| Compound | Symmetry | Method | Electron effective mass m* [m0] |
|---|---|---|---|
| ScBr₂Cl | C2/m, no. 12 | r2SCAN+rVV10 | 2.60 |
| MnC₆O₂N₆H₈ | C2/m, no. 12 | r2SCAN+rVV10 | 23.00 |
| C₁₇H₁₂N₂O₃ | Cc, no. 9 | r2SCAN+rVV10 | 1.70 |
| K₂Po(OH)₆ | R3̄, no. 148 | r²SCAN | 0.76 |
| LiSr₂AtO₆ | C2/m, no. 12 | r²SCAN | 0.82 |
| CeBi₃S₆ | P2₁/m, no. 11 | r2SCAN+rVV10 | 1.00 |
| C₁₀H₁₄NO₅P | P2₁, no. 4 | r2SCAN+rVV10 | 1.70 |
| C30H37NO6 | P1 | r2SCAN+rVV10 | 19.00 |
| C₁₄H₁₆Cl₂N₄O₄ | C2/c, no. 15 | r2SCAN+rVV10 | 6.50 |
| LaIr₂O₆ | P3̄1m, no. 162 | r²SCAN | 5.30 |
| BaIrTeO₆ | P312, no. 149 | r²SCAN | 8.70 |
| S₄N₂ | P4₂nm, no. 102 | r2SCAN+rVV10 | 1.60 |
| C6H4Cl4GaNSTe | P-1 | r2SCAN+rVV10 | 4.50 |
| C₂₁H₁₇N | P1̄, no. 2 | r2SCAN+rVV10 | 8.00 |
| Y₁₂Si₅S₂₈ | P1, no. 1 | r²SCAN | 2.10 |
| NaPdCl₄ | P2₁/c, no. 14 | r2SCAN+rVV10 | 23.00 |
| Na₅AgBr₆ | C2/m, no. 12 | r2SCAN+rVV10 | 0.35 |
| SeOF | P1, no. 1 | r2SCAN+rVV10 | 1.60 |
| Tl₂CeAg₂Se₄ | C2/m, no. 12 | r2SCAN+rVV10 | 44.00 |
| FeV₂O₆ | P2₁/c, no. 14 | r2SCAN+U | 12.00 |
| Zn₂SeS | R3m, no. 160 | r²SCAN | 0.17 |
| KCN7 | P21/c | r²SCAN | 7.10 |
| SrSiP₂ | I4̄2d, no. 122 | r²SCAN | 0.60 |
| In₂S₅ | C2/c, no. 15 | r2SCAN+rVV10 | 0.41 |